Calculated properties

compound & space group & system & functional & remark & result \\
\hline
YVOSe2 & C2/m & pressure: 2.5 GPa & PBEsol+DMFT & - & maximum dynamically screened moment of a d shell in the paramagnetic state 2.166 μB; largest instantaneous d-shell magnetic moment 2.488 μB \\
Sc2C & P63mc & - & r2SCAN & doubtful & electrical resistivity at 300 K 49.3 μΩ-cm \\
TaFe4Pd & F-43m & - & PBEsol & without LO-TO splitting & highest phonon wavenumber at q = 0 (without LO–TO splitting) 375 1/cm \\
InAl2P2As & I-4m2 & ε_biax = -1.5% in the (110) plane & SG4 & - & E(ε) − E(0) 3.440 meV/atom; ⟨σ∥⟩ (tension positive) -1.635 GPa \\